| Crystal | Space group | Case | Method | Result |
|---|---|---|---|---|
| Fe2Co4Ni | C2/m | - | PBEsol | total magnetic moment per atom 1.7 μ_B/atom |
| YSb | - | (001)-oriented film, about 9 Å thick | LDA | N(E) within ~0.2 eV of EF 0.138 states/eV per atom |